DFT results

PBEsol + Boltzmann transport with a constant relaxation time predicts that LaAuAl (space group Pnma) (structure optimized with r2SCAN, axes chosen so that a > c > b) (remark: the same calculation in r2SCAN missed its lab check on Hall coefficients for a constant mean free path) has an ordinary low-field Hall coefficient RH for B ∥ a at 295 K (negative for electrons) of 3.14 ×10⁻¹⁰ m³/C, an ordinary Hall coefficient R0 at 295 K in a weak field parallel to b (negative for electron-like carriers) of -3.32 ×10⁻¹⁰ m³/C, a RH (ordinary, B → 0, B ∥ c, T = 295 K, negative if electron-like) of 2.44 ×10⁻¹⁰ m³/C and a direction-averaged ordinary low-field Hall coefficient RH at 295 K (negative for electrons) of 0.751 ×10⁻¹⁰ m³/C.
r2SCAN + spin-orbit coupling + Boltzmann transport with a constant mean free path predicts that LuAu2In (space group Fm-3m) (structure optimized with r2SCAN) (remark: the same calculation in r2SCAN missed its lab check; the mean Hall coefficient's sign depends on the scattering that is assumed) has a 295 K ordinary Hall coeff. (low field, − for electrons, + for holes) of -0.746 ×10⁻¹⁰ m³/C.
RPBE + Boltzmann transport with electron-phonon scattering predicts that MgIn3 (space group Pm-3m) (remark: the same calculation in r2SCAN missed its lab check on Hall coefficients for a constant mean free path; may not be converged; the functionals disagree on the Hall coefficient's sign) has a 295 K ordinary Hall coeff. (low field, − for electrons, + for holes) of -0.099 ×10⁻¹⁰ m³/C and a lattice-scattering-limited Hall mobility at 295 K of 1.0 cm² V⁻¹ s⁻¹.
r2SCAN + Boltzmann transport with a constant mean free path predicts that L12 PdCu3 (space group Pm-3m) (structure optimized with r2SCAN) (remark: this method missed its lab check) has a 295 K ordinary Hall coeff. (low field, − for electrons, + for holes) of -0.437 ×10⁻¹⁰ m³/C.
r2SCAN + Boltzmann transport with a constant relaxation time predicts that La2Rh3Si5 (space group Ibam) (r2SCAN-relaxed structure, c < a < b) (remark: this method missed its lab check on Hall coefficients for a constant mean free path) has an ordinary low-field Hall coefficient RH for B ∥ a at 295 K (negative for electrons) of -1.43 ×10⁻¹⁰ m³/C, an ordinary Hall coefficient R0 at 295 K in a weak field parallel to b (negative for electron-like carriers) of -3.57 ×10⁻¹⁰ m³/C, a RH (ordinary, B → 0, B ∥ c, T = 295 K, negative if electron-like) of -0.564 ×10⁻¹⁰ m³/C and a direction-averaged ordinary low-field Hall coefficient RH at 295 K (negative for electrons) of -1.85 ×10⁻¹⁰ m³/C.
r2SCAN + Boltzmann transport with electron-phonon scattering predicts that orthorhombic tungsten diphosphide (setting with a shortest and b longest) (remark: this method missed its lab check on Hall coefficients for a constant mean free path; so anisotropic that a polycrystal's value can lie far from the mean) has an ordinary low-field Hall coefficient RH for B ∥ a at 295 K (negative for electrons) of -22.3 ×10⁻¹⁰ m³/C, an ordinary Hall coefficient R0 at 295 K in a weak field parallel to b (negative for electron-like carriers) of -8.68 ×10⁻¹⁰ m³/C, a RH (ordinary, B → 0, B ∥ c, T = 295 K, negative if electron-like) of -26.7 ×10⁻¹⁰ m³/C, a direction-averaged ordinary low-field Hall coefficient RH at 295 K (negative for electrons) of -19.2 ×10⁻¹⁰ m³/C and a μ_Hall (295 K, e-ph scattering only, from direction-averaged quantities) of 57 cm² V⁻¹ s⁻¹.
r2SCAN + spin-orbit coupling + Boltzmann transport with a constant relaxation time gives K2Ni12As7 (space group P-6) (structure optimized with r2SCAN) (remark: the same calculation in r2SCAN missed its lab check on Hall coefficients for a constant mean free path; the mean Hall coefficient's sign depends on the scattering that is assumed; so anisotropic that a polycrystal's value can lie far from the mean) an ordinary low-field Hall coefficient RH for B ∥ a at 295 K (negative for electrons) of -2.41 ×10⁻¹⁰ m³/C, a RH (ordinary, B → 0, B ∥ c, T = 295 K, negative if electron-like) of 4.96 ×10⁻¹⁰ m³/C and a direction-averaged ordinary low-field Hall coefficient RH at 295 K (negative for electrons) of 0.050 ×10⁻¹⁰ m³/C.
PBEsol + Boltzmann transport with a constant relaxation time gives AlB2-type VB2 (space group P6/mmm) (r2SCAN structure) (remark: the same calculation in r2SCAN missed its lab check on Hall coefficients for a constant mean free path) an ordinary low-field Hall coefficient RH for B ∥ a at 295 K (negative for electrons) of -1.05 ×10⁻¹⁰ m³/C, a RH (ordinary, B → 0, B ∥ c, T = 295 K, negative if electron-like) of -1.02 ×10⁻¹⁰ m³/C and a direction-averaged ordinary low-field Hall coefficient RH at 295 K (negative for electrons) of -1.04 ×10⁻¹⁰ m³/C.
PBEsol + Boltzmann transport with a constant relaxation time gives Ta3S2 (space group Aem2) (r2SCAN structure, axes c < a < b) (remark: the same calculation in r2SCAN missed its lab check on Hall coefficients for a constant mean free path; its Fermi surface is small, so slight doping could change this greatly; so anisotropic that a polycrystal's value can lie far from the mean) an ordinary low-field Hall coefficient RH for B ∥ a at 295 K (negative for electrons) of 114 ×10⁻¹⁰ m³/C, an ordinary Hall coefficient R0 at 295 K in a weak field parallel to b (negative for electron-like carriers) of -55.2 ×10⁻¹⁰ m³/C, a RH (ordinary, B → 0, B ∥ c, T = 295 K, negative if electron-like) of -217 ×10⁻¹⁰ m³/C and a direction-averaged ordinary low-field Hall coefficient RH at 295 K (negative for electrons) of -52.6 ×10⁻¹⁰ m³/C.
r2SCAN + spin-orbit coupling + Boltzmann transport with a constant mean free path predicts that RbIn4 (space group I4/mmm) (structure optimized with r2SCAN) (remark: the same calculation in r2SCAN missed its lab check; a component's sign depends on the scattering that is assumed; so anisotropic that a polycrystal's value can lie far from the mean) has an ordinary low-field Hall coefficient RH for B ∥ a at 295 K (negative for electrons) of 2.69 ×10⁻¹⁰ m³/C, a RH (ordinary, B → 0, B ∥ c, T = 295 K, negative if electron-like) of 3.11 ×10⁻¹⁰ m³/C and a direction-averaged ordinary low-field Hall coefficient RH at 295 K (negative for electrons) of 2.83 ×10⁻¹⁰ m³/C.
LAK + Boltzmann transport with a constant relaxation time gives SrNi2P2 (space group I4/mmm) (r2SCAN structure) (remark: the same calculation in r2SCAN missed its lab check on Hall coefficients for a constant mean free path; a component's sign depends on the scattering that is assumed; so anisotropic that a polycrystal's value can lie far from the mean) an ordinary low-field Hall coefficient RH for B ∥ a at 295 K (negative for electrons) of 0.766 ×10⁻¹⁰ m³/C, a RH (ordinary, B → 0, B ∥ c, T = 295 K, negative if electron-like) of -0.500 ×10⁻¹⁰ m³/C and a direction-averaged ordinary low-field Hall coefficient RH at 295 K (negative for electrons) of 0.344 ×10⁻¹⁰ m³/C.
PBEsol + Boltzmann transport with a constant mean free path gives CaAuIn2 (space group Cmcm) (r2SCAN structure, axes a < c < b) (remark: the same calculation in r2SCAN missed its lab check) an ordinary low-field Hall coefficient RH for B ∥ a at 295 K (negative for electrons) of -1.30 ×10⁻¹⁰ m³/C, an ordinary Hall coefficient R0 at 295 K in a weak field parallel to b (negative for electron-like carriers) of 2.69 ×10⁻¹⁰ m³/C, a RH (ordinary, B → 0, B ∥ c, T = 295 K, negative if electron-like) of 2.59 ×10⁻¹⁰ m³/C and a direction-averaged ordinary low-field Hall coefficient RH at 295 K (negative for electrons) of 1.33 ×10⁻¹⁰ m³/C.
HSE06 + Boltzmann transport with a constant mean free path gives hexagonal Mg2Ni (structure optimized with r2SCAN) (remark: the same calculation in r2SCAN missed its lab check; the mean Hall coefficient's sign depends on the scattering that is assumed) an ordinary low-field Hall coefficient RH for B ∥ a at 295 K (negative for electrons) of -0.391 ×10⁻¹⁰ m³/C, a RH (ordinary, B → 0, B ∥ c, T = 295 K, negative if electron-like) of -0.479 ×10⁻¹⁰ m³/C and a direction-averaged ordinary low-field Hall coefficient RH at 295 K (negative for electrons) of -0.420 ×10⁻¹⁰ m³/C.
LAK + Boltzmann transport with a constant mean free path gives Na2Au (space group I4/mcm) (structure optimized with r2SCAN) (remark: the same calculation in r2SCAN missed its lab check; a component's sign depends on the scattering that is assumed; so anisotropic that a polycrystal's value can lie far from the mean) an ordinary low-field Hall coefficient RH for B ∥ a at 295 K (negative for electrons) of -2.08 ×10⁻¹⁰ m³/C, a RH (ordinary, B → 0, B ∥ c, T = 295 K, negative if electron-like) of -1.79 ×10⁻¹⁰ m³/C and a direction-averaged ordinary low-field Hall coefficient RH at 295 K (negative for electrons) of -1.98 ×10⁻¹⁰ m³/C.
r2SCAN + Boltzmann transport with a constant relaxation time gives NaTl-type LiZn (space group Fd-3m) (structure optimized with r2SCAN) (remark: this method missed its lab check on Hall coefficients for a constant mean free path) a 295 K ordinary Hall coeff. (low field, − for electrons, + for holes) of 0.912 ×10⁻¹⁰ m³/C.
r2SCAN + spin-orbit coupling + Boltzmann transport with a constant relaxation time gives IrBi2 (space group P21/c) (structure optimized with r2SCAN, axes chosen so that c > a > b) (remark: the same calculation in r2SCAN missed its lab check on Hall coefficients for a constant mean free path; without dispersion, so weakly bound layers or chains may lie too far apart; its Fermi surface is small, so slight doping could change this greatly; so anisotropic that a polycrystal's value can lie far from the mean) a direction-averaged ordinary low-field Hall coefficient RH at 295 K (negative for electrons) of -499 ×10⁻¹⁰ m³/C.
LAK + Boltzmann transport with a constant mean free path predicts that TaRhP (space group Pnma) (structure optimized with r2SCAN, axes chosen so that c > a > b) (remark: the same calculation in r2SCAN missed its lab check) has an ordinary low-field Hall coefficient RH for B ∥ a at 295 K (negative for electrons) of -0.220 ×10⁻¹⁰ m³/C, an ordinary Hall coefficient R0 at 295 K in a weak field parallel to b (negative for electron-like carriers) of -5.25 ×10⁻¹⁰ m³/C, a RH (ordinary, B → 0, B ∥ c, T = 295 K, negative if electron-like) of -3.82 ×10⁻¹⁰ m³/C and a direction-averaged ordinary low-field Hall coefficient RH at 295 K (negative for electrons) of -3.10 ×10⁻¹⁰ m³/C.
HSE06 + Boltzmann transport with a constant mean free path gives YAu2 (space group I4/mmm) (r2SCAN structure) (remark: the same calculation in r2SCAN missed its lab check; the mean Hall coefficient's sign depends on the scattering that is assumed) an ordinary low-field Hall coefficient RH for B ∥ a at 295 K (negative for electrons) of -1.45 ×10⁻¹⁰ m³/C, a RH (ordinary, B → 0, B ∥ c, T = 295 K, negative if electron-like) of 3.21 ×10⁻¹⁰ m³/C and a direction-averaged ordinary low-field Hall coefficient RH at 295 K (negative for electrons) of 0.105 ×10⁻¹⁰ m³/C.
LAK + Boltzmann transport with a constant mean free path gives C36 NbZn2 (space group P63/mmc) (structure optimized with r2SCAN) (remark: the same calculation in r2SCAN missed its lab check; the mean Hall coefficient's sign depends on the scattering that is assumed) an ordinary low-field Hall coefficient RH for B ∥ a at 295 K (negative for electrons) of 5.00 ×10⁻¹⁰ m³/C, a RH (ordinary, B → 0, B ∥ c, T = 295 K, negative if electron-like) of -5.76 ×10⁻¹⁰ m³/C and a direction-averaged ordinary low-field Hall coefficient RH at 295 K (negative for electrons) of 1.41 ×10⁻¹⁰ m³/C.
PBEsol + Boltzmann transport with a constant mean free path gives YPdIn (space group P-62m) (structure optimized with r2SCAN) (remark: the same calculation in r2SCAN missed its lab check; may not be converged; so anisotropic that a polycrystal's value can lie far from the mean) an ordinary low-field Hall coefficient RH for B ∥ a at 295 K (negative for electrons) of 1.38 ×10⁻¹⁰ m³/C, a RH (ordinary, B → 0, B ∥ c, T = 295 K, negative if electron-like) of 6.77 ×10⁻¹⁰ m³/C and a direction-averaged ordinary low-field Hall coefficient RH at 295 K (negative for electrons) of 3.18 ×10⁻¹⁰ m³/C.
r2SCAN + Boltzmann transport with a constant mean free path predicts that Ca4Pd4Si3 (space group C2/c) (structure optimized with r2SCAN, axes chosen so that a > c > b) (remark: this method missed its lab check; the bands' parts of the mean Hall coefficient nearly cancel, so unequal scattering could change even its sign) has a direction-averaged ordinary low-field Hall coefficient RH at 295 K (negative for electrons) of 2.70 ×10⁻¹⁰ m³/C.
RPBE + Boltzmann transport with electron-phonon scattering predicts that B2 YTl (remark: the same calculation in r2SCAN missed its lab check on Hall coefficients for a constant mean free path) has a 295 K ordinary Hall coeff. (low field, − for electrons, + for holes) of -5.26 ×10⁻¹⁰ m³/C and a lattice-scattering-limited Hall mobility at 295 K of 15 cm² V⁻¹ s⁻¹.
r2SCAN + Boltzmann transport with electron-phonon scattering gives ε-zirconium dihydride (remark: this method missed its lab check on Hall coefficients for a constant mean free path) an ordinary low-field Hall coefficient RH for B ∥ a at 295 K (negative for electrons) of -5.62 ×10⁻¹⁰ m³/C, a RH (ordinary, B → 0, B ∥ c, T = 295 K, negative if electron-like) of -12.9 ×10⁻¹⁰ m³/C, a direction-averaged ordinary low-field Hall coefficient RH at 295 K (negative for electrons) of -8.04 ×10⁻¹⁰ m³/C and a μ_Hall (295 K, e-ph scattering only, from direction-averaged quantities) of 54 cm² V⁻¹ s⁻¹.
r2SCAN + spin-orbit coupling + Boltzmann transport with a constant mean free path predicts that B2 TiRe (structure optimized with r2SCAN) (remark: the same calculation in r2SCAN missed its lab check) has a 295 K ordinary Hall coeff. (low field, − for electrons, + for holes) of 1.71 ×10⁻¹⁰ m³/C.
HSE06 + Boltzmann transport with a constant mean free path predicts that Pd13Ga5 (space group C2/m) (structure optimized with r2SCAN, axes chosen so that a > c > b) (remark: the same calculation in r2SCAN missed its lab check) has a direction-averaged ordinary low-field Hall coefficient RH at 295 K (negative for electrons) of -2.26 ×10⁻¹⁰ m³/C.
LAK + Boltzmann transport with a constant relaxation time predicts that Mg2Rh5GeB2 (space group P4/mbm) (structure optimized with r2SCAN) (remark: the same calculation in r2SCAN missed its lab check on Hall coefficients for a constant mean free path) has an ordinary low-field Hall coefficient RH for B ∥ a at 295 K (negative for electrons) of 10.6 ×10⁻¹⁰ m³/C, a RH (ordinary, B → 0, B ∥ c, T = 295 K, negative if electron-like) of 7.94 ×10⁻¹⁰ m³/C and a direction-averaged ordinary low-field Hall coefficient RH at 295 K (negative for electrons) of 9.73 ×10⁻¹⁰ m³/C.
r2SCAN + spin-orbit coupling + Boltzmann transport with a constant relaxation time predicts that CaPtGe (space group Pnma) (structure optimized with r2SCAN, axes chosen so that c > a > b) (remark: the same calculation in r2SCAN missed its lab check on Hall coefficients for a constant mean free path; a component's sign depends on the scattering that is assumed) has an ordinary low-field Hall coefficient RH for B ∥ a at 295 K (negative for electrons) of 6.24 ×10⁻¹⁰ m³/C, an ordinary Hall coefficient R0 at 295 K in a weak field parallel to b (negative for electron-like carriers) of -1.44 ×10⁻¹⁰ m³/C, a RH (ordinary, B → 0, B ∥ c, T = 295 K, negative if electron-like) of -0.348 ×10⁻¹⁰ m³/C and a direction-averaged ordinary low-field Hall coefficient RH at 295 K (negative for electrons) of 1.49 ×10⁻¹⁰ m³/C.
LAK + Boltzmann transport with a constant mean free path gives RbHg2 (space group Imma) (r2SCAN structure, axes a < b < c) (remark: the same calculation in r2SCAN missed its lab check) an ordinary low-field Hall coefficient RH for B ∥ a at 295 K (negative for electrons) of -2.77 ×10⁻¹⁰ m³/C, an ordinary Hall coefficient R0 at 295 K in a weak field parallel to b (negative for electron-like carriers) of -6.64 ×10⁻¹⁰ m³/C, a RH (ordinary, B → 0, B ∥ c, T = 295 K, negative if electron-like) of -2.68 ×10⁻¹⁰ m³/C and a direction-averaged ordinary low-field Hall coefficient RH at 295 K (negative for electrons) of -4.03 ×10⁻¹⁰ m³/C.
r2SCAN + spin-orbit coupling + Boltzmann transport with a constant relaxation time gives Rh6Sn4B (space group P63/mmc) (structure optimized with r2SCAN) (remark: the same calculation in r2SCAN missed its lab check on Hall coefficients for a constant mean free path; a component's sign depends on the scattering that is assumed; so anisotropic that a polycrystal's value can lie far from the mean) an ordinary low-field Hall coefficient RH for B ∥ a at 295 K (negative for electrons) of 10.3 ×10⁻¹⁰ m³/C, a RH (ordinary, B → 0, B ∥ c, T = 295 K, negative if electron-like) of -6.76 ×10⁻¹⁰ m³/C and a direction-averaged ordinary low-field Hall coefficient RH at 295 K (negative for electrons) of 4.58 ×10⁻¹⁰ m³/C.
HSE06 + Boltzmann transport with a constant mean free path predicts that BaZn2Sn2 (space group P4/nmm) (structure optimized with r2SCAN) (remark: the same calculation in r2SCAN missed its lab check; may not be converged; so anisotropic that a polycrystal's value can lie far from the mean) has an ordinary low-field Hall coefficient RH for B ∥ a at 295 K (negative for electrons) of 14.6 ×10⁻¹⁰ m³/C, a RH (ordinary, B → 0, B ∥ c, T = 295 K, negative if electron-like) of 0.262 ×10⁻¹⁰ m³/C and a direction-averaged ordinary low-field Hall coefficient RH at 295 K (negative for electrons) of 9.84 ×10⁻¹⁰ m³/C.
HSE06 + Boltzmann transport with a constant mean free path gives Pd3TlH (space group Pm-3m) (structure optimized with r2SCAN) (remark: the same calculation in r2SCAN missed its lab check; the mean Hall coefficient's sign depends on the scattering that is assumed) a 295 K ordinary Hall coeff. (low field, − for electrons, + for holes) of -0.366 ×10⁻¹⁰ m³/C.
HSE06 + Boltzmann transport with a constant relaxation time gives LiLuSn (space group P63mc) (structure optimized with r2SCAN) (remark: the same calculation in r2SCAN missed its lab check on Hall coefficients for a constant mean free path; this method found a gap on its coarse mesh, which may be false; a component's sign depends on the scattering that is assumed) an ordinary low-field Hall coefficient RH for B ∥ a at 295 K (negative for electrons) of 8.64 ×10⁻¹⁰ m³/C, a RH (ordinary, B → 0, B ∥ c, T = 295 K, negative if electron-like) of 18.3 ×10⁻¹⁰ m³/C and a direction-averaged ordinary low-field Hall coefficient RH at 295 K (negative for electrons) of 11.9 ×10⁻¹⁰ m³/C.